Computed values

| crystal | symmetry | case | functional | remark | result |
|---|---|---|---|---|---|
| Pr-Li-In compound PrLi2In | Fm-3m | - | PBEsol+SOC | - | density of states within about 0.2 eV of the Fermi level 1.997 states/eV per atom; largest spin moment on one atom 2.011 μB; largest orbital moment on one atom, in size 1.607 μB |
| Mg-Fe-Ga compound Mg2Fe3Ga | R-3m | - | BLYP | - | density of states within about 0.2 eV of the Fermi level 0.865 states/eV per atom; spin polarisation near the Fermi level -43.34 %; largest spin moment on one atom 2.065 μB |
| A15 Nb3Sb | - | - | r2SCAN | - | density of states within about 0.2 eV of the Fermi level 0.496 states/eV per atom |
| Sr-Au-In compound Sr2Au6In | Fm-3m | - | BLYP | doubtful | density of states within about 0.2 eV of the Fermi level 0.242 states/eV per atom |
| Cd2SnGeAs4 | I-42m | under +4.5% shear between [110] and [001] | r2SCAN | - | density of states within about 0.2 eV of the Fermi level 0.073 states/eV per atom; energy relative to the unstrained cell 5.944 meV/atom; shear stress 1.563 GPa |
| Ba-Au-Zn-Ga compound Ba2Au4Zn3Ga | P-4m2 | - | WC | - | density of states within about 0.2 eV of the Fermi level 0.446 states/eV per atom |
| tungsten iron germanide W4Fe5Ge | P4/mmm | - | LDA | - | density of states within about 0.2 eV of the Fermi level 0.981 states/eV per atom; spin polarisation near the Fermi level 46.61 %; largest spin moment on one atom 1.647 μB |
| GaB4N2P3 | R3m | - | GFN1-xTB (tight binding) | - | density of states within about 0.2 eV of the Fermi level 0.129 states/eV per atom |